orthorhombic O3 Pb1 Rb2 (space group Cmc2$_1$), free carriers (electrons) | HSE06 + spin-orbit coupling | Seebeck coefficient α for a doping density of 1e+18/cm³ at 300 K -399 uV/K | Seebeck coefficient α for a doping density of 1e+19/cm³ at 300 K -209 uV/K | Seebeck coefficient α for a doping density of 1e+20/cm³ at 300 K -68 uV/K
cubic Cd1 F6 Zr1 (space group Fm$\bar{3}$m), mobile holes (h⁺) | r2SCAN + spin-orbit coupling | Seebeck coefficient α for a doping density of 1e+18/cm³ at 300 K 755 uV/K | Seebeck coefficient α for a doping density of 1e+19/cm³ at 300 K 556 uV/K | Seebeck coefficient α for a doping density of 1e+20/cm³ at 300 K 358 uV/K | Seebeck coefficient α for a doping density of 1e+21/cm³ at 300 K 162 uV/K
monoclinic Al2 Ca3 P4 (space group C2/c), free carriers (electrons) | r2SCAN + spin-orbit coupling | Seebeck coefficient α for a doping density of 1e+18/cm³ at 300 K -489 uV/K | Seebeck coefficient α for a doping density of 1e+19/cm³ at 300 K -293 uV/K | Seebeck coefficient α for a doping density of 1e+20/cm³ at 300 K -116 uV/K | Seebeck coefficient α for a doping density of 1e+21/cm³ at 300 K -70 uV/K
orthorhombic ordered Mg$_{0.75}$Hg$_{0.25}$Se (space group Pmn2$_1$), free carriers (electrons) | HSE06 + spin-orbit coupling | Seebeck coefficient α for a doping density of 1e+18/cm³ at 300 K -290 uV/K | Seebeck coefficient α for a doping density of 1e+19/cm³ at 300 K -118 uV/K | Seebeck coefficient α for a doping density of 1e+20/cm³ at 300 K -31 uV/K
trigonal Ca1 Nb1 O6 V1 (space group P$\bar{3}$1c), mobile holes (h⁺) | HSE06 + spin-orbit coupling | Seebeck coefficient α for a doping density of 1e+18/cm³ at 300 K 733 uV/K | Seebeck coefficient α for a doping density of 1e+19/cm³ at 300 K 535 uV/K | Seebeck coefficient α for a doping density of 1e+20/cm³ at 300 K 338 uV/K | Seebeck coefficient α for a doping density of 1e+21/cm³ at 300 K 151 uV/K
rhombohedral O16 Sr2 Zr7 (space group R$\bar{3}$), free carriers (electrons) | r2SCAN + spin-orbit coupling | Seebeck coefficient α for a doping density of 1e+18/cm³ at 300 K -746 uV/K | Seebeck coefficient α for a doping density of 1e+19/cm³ at 300 K -548 uV/K | Seebeck coefficient α for a doping density of 1e+20/cm³ at 300 K -349 uV/K | Seebeck coefficient α for a doping density of 1e+21/cm³ at 300 K -153 uV/K
monoclinic Ag2 Mg1 P2 S6 (space group C2/c), mobile holes (h⁺) | r2SCAN + spin-orbit coupling | Seebeck coefficient α for a doping density of 1e+18/cm³ at 300 K 622 uV/K | Seebeck coefficient α for a doping density of 1e+19/cm³ at 300 K 425 uV/K | Seebeck coefficient α for a doping density of 1e+20/cm³ at 300 K 239 uV/K | Seebeck coefficient α for a doping density of 1e+21/cm³ at 300 K 101 uV/K
sodalite-type Mg$_4$P$_6$N$_{12}$S, mobile holes (h⁺) | HSE06 + spin-orbit coupling (remark: The holes are so heavy that they may hop rather than move in bands, which the calculation assumes) | Seebeck coefficient α for a doping density of 1e+18/cm³ at 300 K 804 uV/K | Seebeck coefficient α for a doping density of 1e+19/cm³ at 300 K 606 uV/K | Seebeck coefficient α for a doping density of 1e+20/cm³ at 300 K 408 uV/K | Seebeck coefficient α for a doping density of 1e+21/cm³ at 300 K 211 uV/K